{"formula": "amorphous InGaZnO₄", "case": "In atom (bonded to 5 O; 3.12 Å from the defect) at interstitial H (charge -1; as a hydroxyl; nearest metals Zn at 2.4 Å, Ga at 2.4 Å, Zn at 2.5 Å, In at 2.7 Å and In at 2.8 Å)", "xc": "r2SCAN", "remark": "such values missed their lab check, which had only other elements; a learned potential made the glass; metals trap two of the electrons, and in HSE06 such forms are almost never as stable as charge +1", "nuclear quadrupole interaction constant C_Q(¹¹⁵In) [MHz]": 189, "electric field gradient asymmetry parameter": 0.49}